First-principles data

Compound	Space group	Case	Theory	Remark	Result
tetragonal Ta2Rh2In(101) surface	I4/mmm, No. 139	9.3 Å thick layer	LDA	-	density of states within about 0.2 eV of the Fermi level 0.893 states/eV per atom
Mg4AgCu	I422	(100) surface, 6.5 Å film	r2SCAN+rVV10	doubtful	density of states within about 0.2 eV of the Fermi level 0.415 states/eV per atom
monoclinic CaMg3Zn(010) surface	P21/m, No. 11	8.5 Å thick layer	r2SCAN+D3(BJ)	doubtful	density of states within about 0.2 eV of the Fermi level 0.453 states/eV per atom
tetragonal Ti2NbZn(100) surface	I4/mmm, No. 139	7.9 Å thick layer	HSE06	-	density of states within about 0.2 eV of the Fermi level 0.895 states/eV per atom
rhombohedral BaTiH4(11-20) surface	R-3m, No. 166	5.2 Å thick layer	BLYP	-	density of states within about 0.2 eV of the Fermi level 0.451 states/eV per atom
monoclinic FeCo4Ni8(001) surface	C2/m, No. 12	10.1 Å thick layer	PBEsol	-	density of states within about 0.2 eV of the Fermi level 1.269 states/eV per atom; spin polarisation near the Fermi level -72.56 %; largest spin moment on one atom 2.610 μB
tetragonal HfTiTa2Ge2(100) surface	I4mm, No. 107	7.6 Å thick layer	HSE06	-	density of states within about 0.2 eV of the Fermi level 0.738 states/eV per atom
HfTi2O	-	(100) surface slab, approximately 9 Å thick, indexed in the ordered unit cell, with Mo on the outermost Ti sites	PBEsol	-	density of states within about 0.2 eV of the Fermi level 0.759 states/eV per atom
tetragonal TiNiSi2(100) surface	P4/nmm, No. 129	10.7 Å thick layer	PBEsol	-	density of states within about 0.2 eV of the Fermi level 0.762 states/eV per atom
tetragonal ScCr2Ga4	I4/mmm, No. 139	-	PBEsol+SOC	-	density of states within about 0.2 eV of the Fermi level 0.618 states/eV per atom; largest spin moment on one atom 0.282 μB; largest orbital moment on one atom, in size 0.006 μB
tetragonal Sc5ZrRh4(110) surface	P4/mmm, No. 123	4.5 Å thick layer	HSE06	-	density of states within about 0.2 eV of the Fermi level 0.401 states/eV per atom
tetragonal Ta5Pd(110) surface	P4/mmm, No. 123	9.3 Å thick layer	HSE06	-	density of states within about 0.2 eV of the Fermi level 0.691 states/eV per atom
tolbachite (CuCl2)	C2/m, No. 12	atomically thin sheet, 3L	rev-vdW-DF2	-	density of states within about 0.2 eV of the Fermi level 0.405 states/eV per atom; spin polarisation near the Fermi level -15.21 %; largest spin moment on one atom 0.461 μB
Ag5Al	-	(10-10) surface slab, thickness ≈ 9 Å, indexed as {11-20} in the underlying hexagonal cell, Li substituted for the outermost Ag	PBEsol	doubtful	density of states within about 0.2 eV of the Fermi level 0.335 states/eV per atom
WO2	Fm-3m	(110) surface, 6.9 Å film	PBEsol	-	density of states within about 0.2 eV of the Fermi level 0.649 states/eV per atom
tetragonal ZrPd5Ag2(100) surface	I4/mmm, No. 139	10.1 Å thick layer	EV93	-	density of states within about 0.2 eV of the Fermi level 0.303 states/eV per atom
trigonal NiPtBi2(11-20) surface	P-3m1, No. 164	8.5 Å thick layer	PBEsol	-	density of states within about 0.2 eV of the Fermi level 0.580 states/eV per atom
TaW6	-	(10-10) surface slab, roughly 10 Å in thickness, a {541} face of the cubic parent, outermost tungsten substituted with molybdenum	PBEsol	-	density of states within about 0.2 eV of the Fermi level 0.688 states/eV per atom
rhombohedral Ir3Cu2(0001) surface	R-3m, No. 166	10.7 Å thick layer	HSE12s	-	density of states within about 0.2 eV of the Fermi level 1.167 states/eV per atom
hexagonal PrAgPb	P63mc, No. 186	-	r2SCAN	not the ground state	density of states within about 0.2 eV of the Fermi level 1.537 states/eV per atom; spin polarisation near the Fermi level 87.99 %; largest spin moment on one atom 2.026 μB
tetragonal PtAuAgZn(110) surface	P4mm, No. 99	8.1 Å thick layer	HSEsol+SOC	doubtful	density of states within about 0.2 eV of the Fermi level 0.299 states/eV per atom
monoclinic Sr3Au4Cu2(001) surface	C2/m, No. 12	8.4 Å thick layer	r2SCAN+D3(BJ)-ATM+SOC	doubtful	density of states within about 0.2 eV of the Fermi level 0.351 states/eV per atom
orthorhombic Mg2YAu(110) surface	Cmcm, No. 63	12.1 Å thick layer	BEEF-vdW	-	density of states within about 0.2 eV of the Fermi level 0.701 states/eV per atom
orthorhombic Ca3LaGe2(110) surface	Pmc21, No. 26	12.7 Å thick layer	HSE06	-	density of states within about 0.2 eV of the Fermi level 0.363 states/eV per atom
tetragonal ZrPd3(100) surface	I4/mmm, No. 139	4.0 Å thick layer	SOGGA	-	density of states within about 0.2 eV of the Fermi level 0.749 states/eV per atom
orthorhombic Ta2Rh3(010) surface	Fdd2, No. 43	6.6 Å thick layer	r2SCAN+SOC	-	density of states within about 0.2 eV of the Fermi level 0.899 states/eV per atom
hexagonal Hf2CrB6	P6/mmm, No. 191	-	r2SCAN	-	density of states within about 0.2 eV of the Fermi level 0.156 states/eV per atom; spin polarisation near the Fermi level 51.36 %; largest spin moment on one atom 2.373 μB
tetragonal W5Mo4	I4/mmm, No. 139	-	HSEsol	-	density of states within about 0.2 eV of the Fermi level 0.370 states/eV per atom
tetragonal BaPdP(110) surface	I41md, No. 109	12.4 Å thick layer	r2SCAN+SOC	-	density of states within about 0.2 eV of the Fermi level 0.534 states/eV per atom
RhNiCuGa	-	(110) surface slab, thickness: approx. 8 Å	r2SCAN	doubtful	density of states within about 0.2 eV of the Fermi level 0.701 states/eV per atom
monoclinic Ca2Ir2InSn3(010) surface	Cm, No. 8	4.3 Å thick layer	r2SCAN	-	density of states within about 0.2 eV of the Fermi level 0.557 states/eV per atom
orthorhombic Sr3ZnIn(010) surface	Cmcm, No. 63	10.8 Å thick layer	HSE06	-	density of states within about 0.2 eV of the Fermi level 0.640 states/eV per atom